Calculations on KSc2BiO6 (R3, rhombohedral) (at 8 GPa) with GW (G0W0@HSE06) yield a calculated smallest direct gap of 3.755 eV.
Calculations on TiIrPtAu (Pmmm, orthorhombic) (on the lattice of TiIrPtNi) with PBEsol yield a density of states within about 0.2 eV of the Fermi level of 0.393 states/eV per atom and a mean Fermi velocity of 3.055 10⁵ m/s.